First-principles data

When the indium-silicon pair (In_Ga–Si_Ga) in wurtzite gallium nitride (P63mc) (C1-symmetric defect with net charge +1) is calculated with RPBE at r2SCAN's lattice, the mean distance from Si to 4 N neighbours (for the defect's Si) is 1.775 Å.

When the magnesium-silicon pair (Mg_Al–Si_Al) in wurtzite aluminum nitride (C1-symmetric defect with net charge 0) is calculated with r2SCAN, the mean distance from Si to 4 N neighbours (for the defect's Si) is 1.774 Å and the net spin moment is 0 μB.

When the silicon-vacancy pair (Si_B–V_B) in cubic boron nitride (Cs-symmetric defect, net charge +1) is calculated with PBEsol at r2SCAN's lattice (remark: the ground state's spin is unsure), the mean distance from Si to 4 N neighbours (for the defect's Si) is 1.690 Å.